| compound | space group | case | theory | ΔHf (EF = E_VBM + Eg/2) [eV] |
|---|---|---|---|---|
| PrCsS₂ | R3̄m | interstitial Pr (Prᵢ), in the growth that favours it most | r2SCAN+rVV10 with HSE06 band edges | 0.88 |